CaPd₂P₂ in P4/mmm | DFT-r2SCAN | absorption of a small sphere in water (400 to 700 nm) 23 μm²/μm³ | absorption of a small sphere in water (700 to 1350 nm) 9.8 μm²/μm³
Tl₃Ac₂SbTe₆ in C2/m | r2SCAN+rVV10 | band centre from the valence band top (filled shells, Te 5p) -1.95 eV
Ni₅Pt in P4/mmm | DFT-r2SCAN | net moment 0.68 μB per atom
K₂PaBr₆ in P2₁/c | r2SCAN+rVV10 | net moment 0.11 μB per atom
HgZn(SCN)₄ in I4̄ | DFT-r2SCAN | hole mass (in the ab plane) 14 m_e | hole mass (along c) 3.2 m_e
HfCoNi₂ in P4/mmm | DFT-r2SCAN (remark: metallic, and in good metals electrons carry most of the heat) | bulk over shear modulus 1.89 | longitudinal sound speed 5.31 km/s | transverse sound speed 2.95 km/s | mean sound speed 3.29 km/s | Debye temperature 421 K | minimum lattice thermal conductivity 1.2 W/(m K)
Ba₂NdSbO₆ in R3̄ | DFT-r2SCAN | hole mass (in the ab plane) 3.5 m_e | hole mass (along c) 3.5 m_e
Cr₂PdAu₆ in C2/m | DFT-r2SCAN | sizes of spin moments (with spin-orbit coupling, Cr) 3.70 μB
Sc₄RhPd₂Ga in R3̄m | DFT-r2SCAN | elastic constant (C11) 174 GPa | elastic constant (C12) 92.2 GPa | elastic constant (C13) 82.8 GPa | elastic constant (C33) 185 GPa | elastic constant (C44) 37.8 GPa | elastic constant (C14) -9.1 GPa
CaAg₅Al₂ in Immm | DFT-r2SCAN (remark: metallic, and in good metals electrons carry most of the heat) | bulk over shear modulus 3.28 | longitudinal sound speed 3.89 km/s | transverse sound speed 1.81 km/s | mean sound speed 2.04 km/s | Debye temperature 225 K | minimum lattice thermal conductivity 0.58 W/(m K)
Er₃O₂F₅ in Pnma | DFT-r2SCAN | mean Bader charge (Er) 2.29 e | mean Bader charge (O) -1.39 e | mean Bader charge (F) -0.82 e
YMgPd in P-62m | DFT-r2SCAN | wavelength (dip in reflectance) 410 nm | reflectance (dip in reflectance) 40 %
Rb₂Ag₂CaBr₆ in C2/m | DFT-HSE06 | calculated band gap 3.75 eV
Sc₄Co₃ in R3̄m | DFT-r2SCAN | states at the Fermi level per eV per atom of its element (Sc 3d) 0.28 | states at the Fermi level per eV per atom of its element (Co 3d) 0.23
CaCu(CO₃)₂ in P1̄ | r2SCAN+U | mean Bader charge (Ca) 1.67 e | mean Bader charge (Cu) 1.33 e | mean Bader charge (C) 2.37 e | mean Bader charge (O) -1.29 e
KZn₂TlSb₂ in P3̄m1 | r2SCAN+rVV10 | hole mass (in the ab plane) 0.79 m_e | hole mass (along c) 0.23 m_e
BaP₃ in P2₁/c | r2SCAN+rVV10 | mean Bader charge (Ba) 1.41 e | mean Bader charge (P) -0.47 e
ZrTiFe₄ in F4̄3m | DFT-r2SCAN | interband ε2 (0.5 eV) 25 | interband ε2 (0.75 eV) 30 | interband ε2 (1 eV) 46 | interband ε2 (1.25 eV) 39 | interband ε2 (1.5 eV) 35 | interband ε2 (2 eV) 28
LiPbTiF6 in Cc | r2SCAN+U | nearest neighbours (Ti–F) 1.93 Å | nearest neighbours (Li–F) 1.99 Å | nearest neighbours (Pb–F) 2.42 Å
Cs₃Tl₂AgBr₉ in P3̄m1 | r2SCAN+rVV10 | states at the Fermi level per eV per atom of its element (Tl 6s) 0.22 | states at the Fermi level per eV per atom of its element (Tl 6p) 0.030 | states at the Fermi level per eV per atom of its element (Ag 4d) 0.060 | states at the Fermi level per eV per atom of its element (Br 4p) 0.077
Co(SO₄)₂ in P1 | r2SCAN+U | elastic constant (C45) -2.6 GPa | elastic constant (C46) -0.1 GPa | elastic constant (C56) 2.6 GPa
Al₂WO₆ in P4₂/mnm | DFT-r2SCAN | bulk modulus 241 GPa
La₃Pt₂Si₂N₃ in I4/mmm | DFT-r2SCAN | states at the Fermi level 0.37 per eV per atom
Y₃Pd₂Ge₃ in Cmcm | DFT-r2SCAN | mean Bader charge (Y) 1.70 e | mean Bader charge (Pd) -1.09 e | mean Bader charge (Ge) -0.97 e
RbNa2NbO4 in I-42m | DFT-r2SCAN | hole mass (in the ab plane) 6.7 m_e | hole mass (along c) 13 m_e
Zr₂NbB₆ in P6/mmm | DFT-r2SCAN (remark: metallic, and in good metals electrons carry most of the heat) | electronic thermal conductivity by Wiedemann Franz at 300 K (PBEsol) 120 W/(m K) | bulk over shear modulus 1.16 | longitudinal sound speed 9.37 km/s | transverse sound speed 5.93 km/s | mean sound speed 6.52 km/s | Debye temperature 904 K | minimum lattice thermal conductivity 2.6 W/(m K)
MgZrCu in P-62m | DFT-r2SCAN | magnon bandwidth 144 meV
ScNiRhZn in F4̄3m | DFT-r2SCAN | energy of formation -0.61 eV per atom
FeP3O9 in P-1 | r2SCAN+U | net moment 0.00 μB per atom
Ca₂Pd₄GeP₃ in P4̄m2 | DFT-r2SCAN | colour CIELAB (L*) 81 | colour CIELAB (a*) -4 | colour CIELAB (b*) 22 | colour CIELAB (C*) 22
ScIn₂VO₆ in R3 | r2SCAN+U | quadrupole coupling size (V) 10.7 MHz | highest NQR line (V) 2.29 MHz
Ti₂VPt₅ in Ibam | DFT-r2SCAN | electrons per atom (filled shells, Ti 3d) 2.8 | band centre from the Fermi level (filled shells, Ti 3d) -2.61 eV | electrons per atom (filled shells, V 3d) 3.8 | band centre from the Fermi level (filled shells, V 3d) -2.06 eV | electrons per atom (filled shells, Pt 5d) 8.9 | band centre from the Fermi level (filled shells, Pt 5d) -3.93 eV